{"formula": "Co2NiAl4", "sg": "Cm", "xc": "r2SCAN+rVV10", "DOS within ~0.2 eV of E_F [states/eV per atom]": 0.367, "spin polarization near the Fermi level [%]": -23.79, "largest single-site spin moment (m_max) [Bohr magnetons]": 0.915}
{"formula": "CoGePt3Si3", "sg": "Pm, no. 6", "case": "-2% isotropic strain within the (010) plane", "xc": "GGA-PBEsol", "DOS within ~0.2 eV of E_F [states/eV per atom]": 0.279}
{"formula": "FeNiB2", "sg": "Pmn21", "case": "-1.5% uniaxial strain along [100]", "xc": "GGA-PBE", "DOS within ~0.2 eV of E_F [states/eV per atom]": 0.495, "strain-induced change in total energy [meV per atom]": 1.593, "longitudinal stress in uniaxial tension (+) or compression (−) [GPa]": -3.030}
{"formula": "face-centered cubic Ir", "xc": "WC", "DOS within ~0.2 eV of E_F [states/eV per atom]": 0.939, "mean carrier speed at the Fermi energy [10⁵ m/s]": 7.755}
{"formula": "hcp Cd", "xc": "GGA-PBEsol", "DOS within ~0.2 eV of E_F [states/eV per atom]": 0.212, "mean carrier speed at the Fermi energy [10⁵ m/s]": 13.81, "free-carrier plasma energy averaged over all directions [eV]": 8.055, "bare in-plane plasma frequency ω_p,ab [eV]": 7.674, "ħω_p,c [eV]": 8.767, "mean ρ_0 × λ over crystal directions [10⁻¹⁶ Ω m²]": 11.77}
{"formula": "Se3W", "sg": "P4/nmm, no. 129", "xc": "AM05", "remark": "doubtful: it relaxed to a cell whose proportions differ from the given one's by over 8%", "DOS within ~0.2 eV of E_F [states/eV per atom]": 0.319}
{"formula": "PtPd3Ge4", "sg": "Pm", "case": "on the lattice of PtNi3Ge4", "xc": "rSCAN", "DOS within ~0.2 eV of E_F [states/eV per atom]": 0.221}
{"formula": "CoNi3Si4", "sg": "Pm, no. 6", "case": "+4.5% isotropic strain within the (010) plane", "xc": "rSCAN", "DOS within ~0.2 eV of E_F [states/eV per atom]": 0.347}
{"formula": "Cu2Pt", "sg": "P-3m1, no. 164", "xc": "GGA-PBE", "DOS within ~0.2 eV of E_F [states/eV per atom]": 0.371, "mean carrier speed at the Fermi energy [10⁵ m/s]": 8.055}
{"formula": "Ca2FeO6Ta", "sg": "P4/mmm, no. 123", "xc": "GGA-PBE", "DOS within ~0.2 eV of E_F [states/eV per atom]": 0.289, "spin polarization near the Fermi level [%]": -54.00, "largest single-site spin moment (m_max) [Bohr magnetons]": 2.385}
{"formula": "CsCl-type TmZn", "xc": "GGA-PBEsol", "DOS within ~0.2 eV of E_F [states/eV per atom]": 3.757, "mean carrier speed at the Fermi energy [10⁵ m/s]": 0.843, "spin polarization near the Fermi level [%]": -85.73, "largest single-site spin moment (m_max) [Bohr magnetons]": 1.309}
{"formula": "NiAs-type CrTe", "xc": "LDA", "DOS within ~0.2 eV of E_F [states/eV per atom]": 0.711, "mean carrier speed at the Fermi energy [10⁵ m/s]": 3.681, "spin polarization near the Fermi level [%]": 44.64, "largest single-site spin moment (m_max) [Bohr magnetons]": 3.623, "observed": "ordered moment = 2.45 μB (NiAs type, for Cr)"}
{"formula": "WV3Si2Ge2", "sg": "Pm", "case": "+3% shear strain between [010] and [100]", "xc": "r²SCAN", "DOS within ~0.2 eV of E_F [states/eV per atom]": 0.577, "strain-induced change in total energy [meV per atom]": 0.309, "τ_shear [GPa]": 0.192}
{"formula": "Si3Sn7", "sg": "Imm2, no. 44", "xc": "r2SCAN+SOC", "DOS within ~0.2 eV of E_F [states/eV per atom]": 0.481}
{"formula": "NiAs-type PtSn", "xc": "SCAN", "DOS within ~0.2 eV of E_F [states/eV per atom]": 0.344, "mean carrier speed at the Fermi energy [10⁵ m/s]": 10.24}
{"formula": "SiVZr", "sg": "P4/nmm, no. 129", "case": "[001], [100] shear strain component = +1.5%", "xc": "GGA-PBEsol", "DOS within ~0.2 eV of E_F [states/eV per atom]": 0.501}
{"formula": "Nb3Mo3CoAg", "sg": "R3", "case": "-0.75% biaxial strain in the (0001) plane", "xc": "GGA-PBE", "DOS within ~0.2 eV of E_F [states/eV per atom]": 1.135, "spin polarization near the Fermi level [%]": 10.27, "largest single-site spin moment (m_max) [Bohr magnetons]": 0.959, "strain-induced change in total energy [meV per atom]": 1.526, "mean biaxial stress (tension positive) [GPa]": -1.848}
{"formula": "Ge3Pb", "sg": "R3m, no. 160", "xc": "LDA", "DOS within ~0.2 eV of E_F [states/eV per atom]": 0.151, "mean carrier speed at the Fermi energy [10⁵ m/s]": 6.393}
{"formula": "FPPbSn", "sg": "Amm2, no. 38", "case": "at 2 GPa", "xc": "LDA", "DOS within ~0.2 eV of E_F [states/eV per atom]": 0.255, "mean carrier speed at the Fermi energy [10⁵ m/s]": 5.685}
{"formula": "CoNiSi4", "sg": "P4/mmm", "case": "-2.25% uniaxial strain along [100]", "xc": "GGA-PBE", "DOS within ~0.2 eV of E_F [states/eV per atom]": 0.199, "strain-induced change in total energy [meV per atom]": 3.897, "longitudinal stress in uniaxial tension (+) or compression (−) [GPa]": -4.058}
{"formula": "Ir2NiSi6", "sg": "I4/mmm, no. 139", "xc": "GGA-PBEsol", "DOS within ~0.2 eV of E_F [states/eV per atom]": 0.267, "Hill shear modulus [GPa]": 39.69, "aggregate Young's modulus Y (VRH) [GPa]": 111.1, "C11 [GPa]": 236.9, "C12 [GPa]": 135.7, "C13 [GPa]": 173.6}
{"formula": "L12 MnZn3", "sg": "Pm-3m", "case": "on the lattice of VZn3", "xc": "PBE+SOC", "DOS within ~0.2 eV of E_F [states/eV per atom]": 0.550, "mean carrier speed at the Fermi energy [10⁵ m/s]": 4.417, "largest single-site spin moment (m_max) [Bohr magnetons]": 2.914, "observed": "unstrained MnZn3 (α): ordered moment = 2.5 μB (for Mn, neutron diffraction)"}
{"formula": "NTi", "sg": "P63/mmc, no. 194", "xc": "LDA", "DOS within ~0.2 eV of E_F [states/eV per atom]": 0.563}
{"formula": "As2RuSn", "sg": "R3m, no. 160", "xc": "TPSS", "DOS within ~0.2 eV of E_F [states/eV per atom]": 0.621, "mean carrier speed at the Fermi energy [10⁵ m/s]": 4.641}